compound  symmetry  case  method  remark  result  experiment
Ti$_3$SiO$_8$  No. 10  $\mathrm{Pd_{Si}}$, 1 in 4  PET-OMat-S (machine-learned potential)  -  substitutional energy 6.18 eV  -
CuPN$_2$  No. 122  -  HSE12  -  computed largest E$_g$ near the Fermi energy 3.744 eV; computed highest occupied to lowest unoccupied eigenvalue gap 3.744 eV  -
RbCaCl3  R3c  neutral Rb vacancy, 30-atom cell, from the pure elements  DFT-r2SCAN  -  E$_f$ 6.01 eV  -
SnGe$_4$SSe$_4$  No. 160  (11$\bar{2}$0) facet, 5.9 Å film  DFT-HSE06  -  surface energy 0.30 J m⁻²  -
Ta$_2$Ni$_3$  No. 129  (100) facet, 4.7 Å film  HSEsol  -  work function φ 4.31 eV  -
Ta$_{15}$Ru  No. 221  $\mathrm{O_{i}}^{0}$, 32-atom cell  HSE03  -  mean density of states in a window of roughly ±0.4 eV centred on E$_F$ 0.883 states/eV per atom  -
Ti$_4$CO  No. 109  (110) facet, 9.9 Å film  HISS  -  mean density of states in a window of roughly ±0.2 eV centred on E$_F$ 0.419 states/eV per atom  -
In$_2$Al$_2$NP$_3$  No. 156  (11$\bar{2}$0) facet, 9.6 Å film  DFT (LDA)  -  ionisation energy 5.45 eV  -
Mg$_5$HfAg$_4$  No. 123  (110) facet, 6.7 Å film  DFT-PBEsol  -  mean density of states in a window of roughly ±0.2 eV centred on E$_F$ 0.523 states/eV per atom  -
Sr$_2$Ag$_3$Zn  No. 69  $\mathrm{Hf_{Sr}}$ (next to 8 Ag and 4 Zn), 1 in 12  MACE-MPA-0 (machine-learned potential)  -  substitutional energy 1.86 eV  -
chalcopyrite copper indium telluride  -  $\mathrm{Zr_{Cu}}$, 1 in 8  DD-RSH-CAM  doubtful  computed largest E$_g$ near the Fermi energy 0.283 eV; net μ$_{spin}$ per cell 1 μ_B; largest local spin magnetic moment μ$_{spin}$ 0.443 μ_B  undoped CuInTe2 (I-42d): band gap = 0.96 eV
FrZnI$_3$  No. 36  -  DFT-PBEsol  -  average electron effective mass 0.28 m0  -
CoNiCu$_2$  No. 187  $\mathrm{Al_{Ni}}$, 1 in 9  DFT-PBEsol  -  lattice parameter a 2.468 Å; unit-cell parameter c 8.277 Å; average distance from the dopant site to its 12 nearest neighbors 2.504 Å; relative change in mean atomic volume 0.653 %  -
Mn$_2$Fe$_2$Co  No. 139  $\mathrm{B_{i}}^{0}$, 25-atom cell, from the pure elements  SevenNet-l3i5 (machine-learned potential)  doubtful: it relaxed to a cell whose proportions differ from the given one's by over 8%  E$_f$ 1.04 eV  -
K$_6$CuSi$_2$O$_8$  No. 2  $\mathrm{S_{O}}$ (site 3 of 4), 4.17% S  DFT-r2SCAN  -  net μ$_{spin}$ per cell 3 μ_B; largest local spin magnetic moment μ$_{spin}$ 0.608 μ_B  -
CaScSe$_2$  No. 129  (100) facet, 6.0 Å film  r2SCAN+rVV10  -  mean density of states in a window of roughly ±0.2 eV centred on E$_F$ 0.549 states/eV per atom  -
cubic La2O3  Ia-3  Eu substituting for La (site 1 of 2), 1 in 16  DFT-PBEsol  -  substitutional energy 1.30 eV  -
SrNiCuZn  No. 160  $\mathrm{Cd_{Zn}}$, 1 in 8  DFT-r2SCAN  -  substitutional energy 0.51 eV  -
Ba$_4$In$_4$As$_3$P  No. 6  -  DFT (LDA)  -  computed bandgap 0.00 eV  -
Co$_5$Cu$_2$  No. 71  -  AM05  -  net magnetization 1.14 Bohr magnetons per atom  -
Fe$_5$CoNi$_4$  No. 123  -  DFT-PBEsol  -  computed bandgap 0.00 eV  -
Sc$_2$ZrNiCu$_2$Ga$_3$  No. 38  -  PET-OMat-S (machine-learned potential)  doubtful: it relaxed to a cell whose proportions differ from the given one's by over 8%  incompressibility 106 GPa  -
Ca$_3$Mg$_2$Ga  No. 65  -  PET-OMat-S (machine-learned potential)  -  heat of formation -0.21 eV/atom  -
Pt$_2$Te  No. 194  (10$\bar{1}$0) facet, 13.5 Å film  r2SCAN+SOC  doubtful: it includes the strain energy of another functional's geometry  surface energy 1.41 J m⁻²  -